Simulation summary

DFT-HSE06 gives Bi₂ScSbTe₆ in Cm, no. 8 a theoretical energy gap of 0.96 eV. rev-vdW-DF2 gives a free-standing 2D crystal of molysite (FeCl₃) in R3̄, no. 148 (1 layer) (remark: not the ground state) a magnetization M of 1.25 μB/atom. DFT-PBEsol gives K4SeS4 in P-43m (remark: doubtful: it includes the strain energy of another functional's geometry) an E_form of -0.70 eV atom⁻¹. DFT-PBE gives a neutral Ge-on-Sn antisite (site 2 of 2) in Sn2GeSiO8 in Pmmm (24-atom cell) a mean radial displacement of the defect's first coordination shell (positive outward) of -0.095 Å and a largest displacement magnitude among host-lattice atoms of 0.116 Å.